DFT results

With ωB97M-V//r2SCAN+rVV10, we obtain for the reaction O-H* + SiMe3(NHSiMe3) → O-SiMe3* + SiMe3(NH2) (SiMe3(NHSiMe3) = hexamethyldisilazane) on methylated a-SiO₂ slab modeling SiOCH, bearing 2.8 Si-CH₃ groups and 1.4 OH groups per nm² (1.45 nm² surface unit cell) (remark: r2SCAN+rVV10 missed its lab check on barriers; one patch of a glass that a learned potential made; the slab may have a lower form) a reaction barrier from the adsorbed state of 0.78 eV and a ΔETS (vs. separated reactants) of -0.22 eV.